Simulation summary

With r2SCAN meta-GGA, we obtain for Al in the fcc-Cu Σ9(111)/(-1-15)[1-10] asymmetric tilt GB (one Cu atom replaced by solute per 1.00 nm² of GB, 3.2 Å from the boundary plane) (remark: this method missed its lab check) a solute segregation energy, referenced to a substitutional site in bulk Cu (negative values favour segregation) of -0.03 eV.